Calculated properties

With CHGNet 0.3.0 (machine-learned potential), we obtain for In3AlAs4 [Cm] (+2.25% shear strain between [001] and [010]) an energy relative to the unstrained cell of 0.108 meV/atom and a shear stress of 0.045 GPa.